Q: What does MACE-MPA-0 (machine-learned potential) give for the Co-Au-Pd-In compound CoAu2PdIn [P3m1, trigonal]?
A: The frequency of the lowest Γ-point optical mode (negative values denote imaginary frequencies) is 32.69 cm⁻¹.

Q: What does PET-OMat-S (machine-learned potential) give for Pb3VN3 (lead vanadium nitride) [Cmcm, orthorhombic]?
A: The frequency of the lowest Γ-point optical mode (negative values denote imaginary frequencies) is -124.8 cm⁻¹.